First-principles data

Crystal	Symmetry	System	Method	Change of the net moment by a vacancy [μB]
Bi3NbO7	C2221	neutral O vacancy	DFT-r2SCAN	0.00
pyroxene-type BiGaO3	-	neutral V_{O}	r2SCAN+rVV10	0.00
NbNiSi	Pnma	neutral Ni vacancy	DFT-r2SCAN	0.00
Ba3Ru2O9	#166	neutral V_{O}	r2SCAN+U	0.45
Mg3Al14O24	#8	neutral V_{O}	DFT-HSE06	0.00
Zn2VN3	Cmc21	neutral N vacancy	DFT-r2SCAN	1
Ba5Ta4O15	P-3m1	neutral O vacancy	DFT-r2SCAN	0.00
spinel CoCr2O4	-	neutral V_{O}	r2SCAN+U	0.00